Calculated properties

Crystal; Symmetry; Case; Theory; Remark; Result
β-CuCNS; P6₃mc, hexagonal; hafnium at the copper position, 1 out of 8; HSE06; doubtful; largest spin moment on one atom 0.622 μB
trigonal As1 Cd12 S4 Se11 Zn4; P3m1, trigonal; -; PBEsol0; doubtful: the k-mesh, or the interpolation on it, may be too coarse; largest spin moment on one atom 0.000 μB
Bi2 F8 Ni1; -; atomically thin sheet; BEEF-vdW; -; largest spin moment on one atom 1.698 μB
(112̄0) trigonal F6 Mn2 Sn1 surface; P3̄1m, trigonal; d_slab = 8.3 Å; PBEsol; -; largest spin moment on one atom 4.301 μB
Mg3MnO4; I4/mmm; (100) surface, 4.3 Å film; r2SCAN+rVV10; not the ground state; largest spin moment on one atom 4.304 μB
Y3CoAlS7; P63; -; HSE06; -; largest spin moment on one atom 1.027 μB
rhombohedral Eu2 I1 P1; R3̄m, rhombohedral; -; HISS; -; largest spin moment on one atom 6.922 μB
K2NiO2; I4/mmm; (110) surface, 8.3 Å film; PBEsol; -; largest spin moment on one atom 1.221 μB
(112̄0) trigonal F6 Rb2 Rh1 surface; P3̄m1, trigonal; d_slab = 11.8 Å; HSE06; -; largest spin moment on one atom 0.702 μB
L12 VPd₃; -; beryllium at the palladium position, 1 out of 24; HSE06; -; largest spin moment on one atom 2.046 μB
cubic F6 Fr1 Mn1 Rb1; F4̄3m, cubic; -; r2SCAN; -; largest spin moment on one atom 2.574 μB
orthorhombic O4 Ti1 Zn2; Imma, orthorhombic; lithium at the zinc position (4-fold site), 1 out of 8; TASK; -; largest spin moment on one atom 0.171 μB
tetragonal Bi2 Mg1 O6; P4₂/mnm, tetragonal; lead at the bismuth position, 6.25% Pb doping; B1WC; -; largest spin moment on one atom 0.019 μB
(100) tetragonal Co1 Na3 O2 surface; P4₂/mnm, tetragonal; d_slab = 4.6 Å; PBEsol; -; largest spin moment on one atom 1.622 μB
AgMnO2; C2/m; (100) surface, 10.7 Å film; PBEsol+SOC; not the ground state; "largest spin moment on one atom 3.627 μB; largest orbital moment on one atom, in size 0.005 μB"
(001) orthorhombic Eu1 H2 surface; Pnma, orthorhombic; d_slab = 6.9 Å; r2SCAN; -; largest spin moment on one atom 6.557 μB
ordered GeS₀.₂₅Se₀.₇₅; -; boron at the germanium position (site 3 of 4) in a sheet, 1 out of 16; HISS; -; largest spin moment on one atom 0.178 μB
trigonal Ac1 Co1 Ir1 O6; P312, trigonal; -; HSE06; -; largest spin moment on one atom 1.526 μB
Rb2VCl3F; Immm; -; BEEF-vdW; not the ground state; largest spin moment on one atom 2.665 μB
NaRuF6; C2; -; BLYP; -; largest spin moment on one atom 1.970 μB
(100) tetragonal Cu2 Mn1 Ni1 surface; I4̄m2, tetragonal; d_slab = 5.4 Å; PBEsol; -; largest spin moment on one atom 3.889 μB
(112̄0) rhombohedral Cr1 Na1 Se2 surface; R3m, rhombohedral; d_slab = 3.7 Å; HSE06; -; largest spin moment on one atom 3.296 μB
cubic I6 Mn1 Rb2; Fm3̄m, cubic; -; LDA; doubtful: the moment doesn't fit the electron count, so bands are partly filled on this k-mesh; largest spin moment on one atom 3.383 μB
rhombohedral Ba1 Ni4 O8; R3̄m, rhombohedral; -; r2SCAN+rVV10; -; largest spin moment on one atom 1.636 μB